{"formula": "β-Ga2O3(010) slab with a fluorinated surface holding 11.6 F per nm²", "case": "reaction GaH* + F* + SiH4(g) → GaH2* + SiH3F(g) at a top Ga atom (originally bonded to 3 F and 2 O), 1.37 nm² cell", "xc": "ωB97M-V//r2SCAN+rVV10", "remark": "not checked against measurements; a state may be metastable; the surface is metastable, as it has a lower form", "reaction energy of the ligand's uptake [eV]": 0.45}
{"formula": "Cl-covered monoclinic HfO2(-111), 9.2 Cl atoms/nm²", "case": "reaction Hf* + Cl* + H(Me2amd)(g) → Hf(Me2amd)* + HCl(g) (Me2amd = N,N'-dimethylacetamidinate) at a top Hf atom (originally bonded to 4 O and 3 Cl), 1.31 nm² cell", "xc": "ωB97M-V//r2SCAN+rVV10", "remark": "not checked against measurements; includes the strain of a crowded layer; may include a rearrangement of the surface", "reaction energy of the ligand's uptake [eV]": -0.84}
{"formula": "CuCl2 surface with (001) orientation", "case": "reaction Cu* + TMEDA(g) → Cu(TMEDA)* (TMEDA = tetramethylethylenediamine) at a top Cu atom (originally bonded to 4 Cl), 1.67 nm² cell", "xc": "rev-vdW-DF2//r2SCAN+rVV10", "remark": "not checked against measurements; a lower magnetic state may exist; a state may be metastable; its electronic state is in doubt", "reaction energy of the ligand's uptake [eV]": -1.22}
{"formula": "YF3(010)", "case": "reaction Y* + F* + HCOOH(g) → Y(HCOO)* + HF(g) at a top Y atom (originally bonded to 8 F), 1.66 nm² cell", "xc": "r2SCAN+rVV10", "remark": "not checked against measurements", "reaction energy of the ligand's uptake [eV]": -0.11}
{"formula": "fluorinated (111)-oriented slab of bixbyite In2O3 with 3.4 × 10¹⁴ fluorine atoms per cm²", "case": "reaction In* + F* + SiBr4(g) → InBr* + SiFBr3(g) at a top In atom (originally bonded to 3 O and 3 F), 1.78 nm² cell", "xc": "ωB97M-V//r2SCAN+rVV10", "remark": "not checked against measurements", "reaction energy of the ligand's uptake [eV]": -1.14}
{"formula": "HfF4 surface with (100) orientation", "case": "reaction Hf(acac)3* + F* + Sn(acac)2(g) → Hf(acac)4* + SnF(acac)(g) at a top Hf atom (originally bonded to 6 F), 1.52 nm² cell", "xc": "RPBE//r2SCAN+rVV10", "remark": "not checked against measurements; a state may be metastable; crowded by its periodic images", "reaction energy of the ligand's uptake [eV]": 1.38}
{"formula": "five-coordinate site of α-AlF3(01-12)", "case": "reaction Al* + F* + Ga(NMe2)3(g) → Al(NMe2)* + GaF(NMe2)2(g) at a top Al atom (originally bonded to 5 F), 1.92 nm² cell", "xc": "r2SCAN+rVV10", "remark": "not checked against measurements; a state may be metastable", "reaction energy of the ligand's uptake [eV]": 0.49}
{"formula": "fluorinated monoclinic ZrO2(-111), with 18.0 F per nm²", "case": "reaction Zr(hfac)3* + F* + Hhfac(g) → Zr(hfac)4* + HF(g) at a top Zr atom (originally bonded to already come out onto the surface, 6.4 Å from its site, and has 6 F), in a rebuilt form of the surface, 1.33 nm² cell", "xc": "RPBE//r2SCAN+rVV10", "remark": "not checked against measurements; crowded by its periodic images; the surface has many rebuilt forms, and lower ones may exist; the surface is metastable, as it has a lower form", "reaction energy of the ligand's uptake [eV]": 2.65}
{"formula": "amorphous HfF4", "case": "reaction Hf* + F* + HCl(g) → HfCl* + HF(g) at a top Hf atom (originally bonded to 6 F), 1.39 nm² cell", "xc": "r2SCAN+rVV10", "remark": "not checked against measurements; one site of one small amorphous model", "reaction energy of the ligand's uptake [eV]": 0.19}
{"formula": "a-SiO2 with 1.4 free OH/nm²", "case": "reaction Si* + CH3COOH(g) → Si(CH3COO)* + H* (on O) at a top Si atom (originally bonded to 4 O), 1.45 nm² cell", "xc": "ωB97M-V//r2SCAN+rVV10", "remark": "not checked against measurements; one patch of a glass that a learned potential made; the site is in a strained three-membered ring; the surface is metastable, as it has a lower form", "reaction energy of the ligand's uptake [eV]": -1.78}
{"formula": "CdF2 surface with (111) orientation", "case": "reaction Cd* + F* + HCl(g) → CdCl* + HF(g) at a top Cd atom (originally bonded to 7 F), 1.50 nm² cell", "xc": "HSE06-D3(BJ)//r2SCAN+rVV10", "remark": "not checked against measurements", "reaction energy of the ligand's uptake [eV]": -0.91}
{"formula": "bare wurtzite ZnO(10-10)", "case": "reaction Zn(OCH3)* + CH3OH(g) → Zn(OCH3)2* + H* (on O) at a top Zn atom (originally bonded to 3 O), 1.34 nm² cell", "xc": "ωB97M-V//r2SCAN+rVV10", "remark": "not checked against measurements; a state may be metastable", "reaction energy of the ligand's uptake [eV]": -1.49}
{"formula": "unmodified (-111) face of monoclinic-phase ZrO2", "case": "reaction Zr* + Hacac(g) → Zr(acac)* + H* (on O) at a top Zr atom (originally bonded to 6 O), 1.33 nm² cell", "xc": "r2SCAN+rVV10", "remark": "not checked against measurements", "reaction energy of the ligand's uptake [eV]": -2.66}
{"formula": "AlOF in amorphous form", "case": "reaction Al(NMe2)2* + F* + HNMe2(g) → Al(NMe2)3* + HF(g) at a top Al atom (originally bonded to 4 F and 2 O), in a rebuilt form of the surface, 1.39 nm² cell", "xc": "r2SCAN+rVV10", "remark": "not checked against measurements; a state may be metastable; one site of one small amorphous model", "reaction energy of the ligand's uptake [eV]": 3.11}
{"formula": "clean anatase TiO2 (101) slab", "case": "reaction Ti(acac)3* + Hacac(g) → Ti(acac)4* + H* (on O) at a top Ti atom (originally bonded to 5 O), 1.55 nm² cell", "xc": "HSE06-D3(BJ)//r2SCAN+rVV10", "remark": "not checked against measurements; a state may be metastable; crowded by its periodic images", "reaction energy of the ligand's uptake [eV]": -0.89}
{"formula": "CaF2 surface with (111) orientation", "case": "reaction Ca* + F* + HBr(g) → CaBr* + HF(g) at a top Ca atom (originally bonded to 7 F), 1.52 nm² cell", "xc": "HSE06-D3(BJ)//r2SCAN+rVV10", "remark": "not checked against measurements", "reaction energy of the ligand's uptake [eV]": -0.45}
{"formula": "MnCl2 surface with (10-14) orientation", "case": "reaction Mn* + PMe3(g) → Mn(PMe3)* at a top Mn atom (originally bonded to 5 Cl), 1.58 nm² cell", "xc": "rev-vdW-DF2//r2SCAN+rVV10", "remark": "not checked against measurements", "reaction energy of the ligand's uptake [eV]": -1.17}
{"formula": "ScF3(100), fivefold site", "case": "reaction ScBr* + F* + HBr(g) → ScBr2* + HF(g) at a top Sc atom (originally bonded to 5 F), 1.62 nm² cell", "xc": "r2SCAN+rVV10", "remark": "not checked against measurements; a state may be metastable", "reaction energy of the ligand's uptake [eV]": 0.02}
{"formula": "ZnF2(110) surface with one added formula unit of ZnF2", "case": "reaction Zn* + F* + SiCl4(g) → ZnCl* + SiFCl3(g) at the added Zn atom (originally bonded to 5 F), 1.65 nm² cell", "xc": "HSE06-D3(BJ)//r2SCAN+rVV10", "remark": "not checked against measurements", "reaction energy of the ligand's uptake [eV]": -0.96}
{"formula": "MgCl2 surface with (10-14) orientation", "case": "reaction Mg(CH3CN)* + CH3CN(g) → Mg(CH3CN)2* at a top Mg atom (originally bonded to 5 Cl), 1.56 nm² cell", "xc": "RPBE//r2SCAN+rVV10", "remark": "not checked against measurements; a state may be metastable", "reaction energy of the ligand's uptake [eV]": 0.10}
{"formula": "InF3 surface with (01-12) orientation", "case": "reaction In* + TMEDA(g) → In(TMEDA)* (TMEDA = tetramethylethylenediamine) at a top In atom (originally bonded to 6 F), 1.17 nm² cell", "xc": "r2SCAN+rVV10", "remark": "not checked against measurements", "reaction energy of the ligand's uptake [eV]": -2.26}
{"formula": "GaF3(01-12) at its fivefold site", "case": "reaction Ga* + F* + HI(g) → GaI* + HF(g) at a top Ga atom (originally bonded to 5 F), 2.01 nm² cell", "xc": "r2SCAN+rVV10", "remark": "not checked against measurements; a state may be metastable", "reaction energy of the ligand's uptake [eV]": -0.36}
{"formula": "clean α-Fe2O3(01-12) surface", "case": "reaction Fe* + Hacac(g) → Fe(acac)* + H* (on O) at a top Fe atom (originally bonded to 5 O), 1.35 nm² cell", "xc": "ωB97M-V//r2SCAN+rVV10", "remark": "not checked against measurements", "reaction energy of the ligand's uptake [eV]": -2.49}
{"formula": "amorphous Al2O3 with 7.2 F per nm²", "case": "reaction Al* + F* + HNMe2(g) → Al(NMe2)* + HF(g) at a top Al atom (originally bonded to 2 O and 2 F), 1.11 nm² cell", "xc": "r2SCAN+rVV10", "remark": "not checked against measurements; one patch of a glass that a learned potential made; the surface is metastable, as it has a lower form", "reaction energy of the ligand's uptake [eV]": 1.00}
{"formula": "β-ZrF4 (100) surface", "case": "reaction Zr* + PMe3(g) → Zr(PMe3)* at a top Zr atom (originally bonded to 6 F), 1.54 nm² cell", "xc": "HSE06-D3(BJ)//r2SCAN+rVV10", "remark": "not checked against measurements", "reaction energy of the ligand's uptake [eV]": -1.72}
{"formula": "MgF2 surface with (110) orientation", "case": "reaction Mg* + F* + HBr(g) → MgBr* + HF(g) at a top Mg atom (originally bonded to 5 F), 1.58 nm² cell", "xc": "HSE06-D3(BJ)//r2SCAN+rVV10", "remark": "not checked against measurements; a state may be metastable", "reaction energy of the ligand's uptake [eV]": 0.78}
{"formula": "CoCl2(10-14)", "case": "reaction Co* + CO(g) → Co(CO)* at a top Co atom (originally bonded to 5 Cl), 1.49 nm² cell", "xc": "r2SCAN+rVV10", "remark": "not checked against measurements; another spin state is close in energy", "reaction energy of the ligand's uptake [eV]": -0.63}
{"formula": "LaF3 surface with (0001) orientation", "case": "reaction La(HCOO)2* + F* + HCOOH(g) → La(HCOO)3* + HF(g) at a top La atom (originally bonded to 9 F), 1.33 nm² cell", "xc": "ωB97M-V//r2SCAN+rVV10", "remark": "not checked against measurements", "reaction energy of the ligand's uptake [eV]": -0.10}